Simulation summary

| compound | symmetry | method | remark | highest-frequency Γ mode without LO–TO splitting [1/cm] |
|---|---|---|---|---|
| intermetallic Cu2CoAl | P3m1, No. 156 | PET-OMat-S (machine-learned potential) | without LO-TO splitting | 334 |
| intermetallic KCaBi | P4/nmm, No. 129 | DFT-PBEsol | without LO-TO splitting | 190 |